Simulation summary

Q: What does DFT-r2SCAN give for CsCl-structured RuAl(110) on both sides of 12.7 N atoms per square nanometre (listed from the bottom up, close-packed rows parallel) (remark: this method missed its lab check; an idealized interface; it has moments that may be an artifact; a lower structure may exist)?
A: The W_sep (weakest cleavage plane) is 3.06 J m⁻².

Q: What does DD-PBE0 on HSE06 geometries give for the vacancy-fluorine pair (V_Mg–F_O) in magnesia (MgO) (charge +1, spin 1, about Cs symmetry, nucleus: O with 5 Mg at 2.12 to 2.23 Å, with the most spin) (remark: HSE06, which gave the structure, may spread the hole too far)?
A: The isotropic ¹⁷O hyperfine constant A_iso is -26.0 MHz, the uniaxial hyperfine constant b of the oxygen-17 nucleus (A∥ = a + 2b) is -61.3 MHz, the ¹⁷O NQCC is -15.6 MHz and the spin density integrated over the atom's Voronoi cell is 0.835 electrons.

Task: estimate the DFT-r2SCAN result for a Ga atom (bonded to 4 O; 3.10 Å from the defect) at interstitial H (charge +1; as a hydroxyl; nearest metals In at 2.7 Å, In at 2.7 Å, In at 2.8 Å, Ga at 3.1 Å and In at 3.5 Å) in amorphous In-Ga oxide (In:Ga = 3:1) (remark: not checked against measurements; a learned potential made the glass; without the cell's charged background, about 0.2 eV higher per unit of positive charge; with the core hole its sign may differ).
Answer: initial-state Ga 1s core-level binding energy shift relative to the Ga average in the defect-free film -0.22 eV and initial-state Ga 1s core-level binding energy shift relative to the same atom in the defect-free structure 0.08 eV

Q: What does DD-PBE0 on HSE06 geometries give for interstitial silicon (Si_i) in 4H-silicon carbide (4H polytype, charge +1, spin 1/2, about C1 symmetry, nucleus: Si with 4 C at 1.82 to 2.03 Å and 1 Si at 2.35 Å, 3.43 Å from the atom with the most spin) (remark: this charge is never the stable one; probably depends on the cell's size; sensitive to the k-mesh; rough, as it's sensitive to the k-mesh; the isotropic part lacks core polarization)?
A: The ²⁹Si isotropic hf coupling (Axx + Ayy + Azz)/3 is -37.8 MHz and the ²⁹Si anisotropic HFCC A_aniso (A∥ = A_iso + 2A_aniso) is -5.72 MHz.

Q: What does DFT-PBEsol give for the band of the rock of CH3 bonded to Sn (the higher in wavenumber of 2 such; 3 modes per cell) at the reacting site before the step O-SnMe3* + H2O → O-SnMe2(OH)* + CH4 (earlier: SnMe4 binds at O-H and loses Me as CH4) on a-InGaZnO4 (6.9 OH/nm²) (1.2 nm² cell) (remark: not checked against measurements; one small patch, and a learned potential made the glass)?
A: The IR intensity per cell with the field normal to the surface is 24 km/mol.

Task: estimate the ωB97X-D3(BJ) result for the gas-phase protolysis SnCl3I + HI → SnCl2I2 + HCl.
Answer: distance between the newly bonded Sn and I atoms in the first product 2.60 Å, Mayer bond order (MBO) of the newly formed Sn–I bond in the first product 1.09, Hirshfeld atomic charge of tin in product 1 0.42 e, length of the newly formed H–Cl bond in the second product 1.28 Å and H–Cl Mayer bond order in the second product (new bond) 0.99

Task: estimate the HSE06 on r2SCAN+rVV10 geometries result for (Y, W):ZrO2, antipolar orthorhombic Pbca, Y/(all cations) = 12.5%, W/(all cations) = 6.25% (stress-free, one quasi-random Zr26Y4W2O64 cell) (remark: not checked against measurements).
Answer: energy referenced to the polar Pca21 structure 1.5 meV per formula unit

Q: What does rev-vdW-DF2 give for CCHNH(ads) on CoSi2(110) with Co/Si termination?
A: The d(N–H) in the adsorbate is 1.03 Å.

Q: What does rev-vdW-DF2 give for the band of the symmetric C-H stretch of CH3 bonded to C (2 modes per cell) at the reacting site after the step ZnEt* → Zn* + Et* (earlier: ZnEt2 dissociates at its bond to Et) on bare Ru(0001) surface (1.0 nm² cell) (remark: such values missed their lab check in r2SCAN+rVV10; the product may have lower forms)?
A: The intensity-weighted centroid of the harmonic frequencies is 2900 cm-1.

Q: What does r2SCAN molecular dynamics give for one impact of a neutral 25 eV Ar atom on W(110) with 7.1 nm⁻² of Cl added to the clean surface (incident along the normal, on a line that passes 1.48 Å from Cl 1.9 Å above the top and 0.57 Å from W at the top, slab at 0 K, depths below the host's highest atom, negative above it) (remark: one trajectory, not a mean)?
A: The slab kinetic energy at 1.2 fs is 0.00 eV, the slab kinetic energy at 7.1 fs is 0.00 eV, the slab kinetic energy at 13 fs is 0.01 eV, the slab kinetic energy at 19.2 fs is 0.23 eV, the slab kinetic energy at 26 fs is 2.22 eV and the slab kinetic energy at 34.1 fs is 6.06 eV.

Task: estimate the r2SCAN ΔSCF result for the zirconium-zirconium pair (Zr_Y–Zr_Y) in cubic yttria (charge 0, on the Y site with 6 O at 2.25 to 2.33 Å, atom: Zr with 6 O at 2.11 to 2.43 Å, part of the defect) (remark: such values missed their lab check, which had only other elements).
Answer: Zr 3d binding energy minus that of zirconium substituting for yttrium in charge state +1 -1.41 eV, initial-state term of ΔEB(Zr 3d) (reference: Zr on the Y site, defect charge +1) -0.69 eV and final-state contribution to the Zr 3d core-level shift relative to Zr on the Y site in charge state +1 -0.72 eV

Task: estimate the r2SCAN+rVV10 with HSE06 band edges result for a substitutional carbon impurity at the aluminum site (C_Al) in ordered Ga0.5Al0.5Sb [P-4m2] (an ordered alloy) (remark: this method missed its lab check on levels).
Answer: E_ZPL (hole capture, initial charge 0) 0.67 eV, dFC (hole capture, initial charge state 0) 0.08 eV and full width at half maximum of the emission band at 300 K for hole capture at charge 0 0.15 eV